First-principles data

1. tetragonal titanium dioxide (TiO2) in P42/mnm, cleavage along the (111) plane, rutile-type structure, a corrugated cut whose sides interlock by 0.24 Å, with O outermost on both sides: r²SCAN+rVV10 on r²SCAN geometries (remark: not checked against measurements; may depend on the slab's thickness; this cut was chosen for its relaxed work, and a flat one may break fewer bonds) unrelaxed work of separation (both surfaces combined) 6.71 J m⁻²